GFN1-xTB (tight binding) run on SbB3N4 (Imm2) finished: V/N = 13 Å³/atom
DFT-PBE run on CoHf₁₀Sb₅ (I422, tetragonal) finished: net magnetic moment μ = 0.0 μB per atom
DFT-PBEsol run on Hf₂Si₃C₅ (P3m1, trigonal) (remark: doubtful) finished: orientationally averaged effective hole mass (harmonic average) = 1.502 mₑ
vdW-DF2 run on NiBaS₂ (P4/nmm, tetragonal), +2% [110] uniaxial strain finished: E(ε) − E(0) = 3.493 meV/atom, uniaxial tensile stress (negative in compression) = 2.264 GPa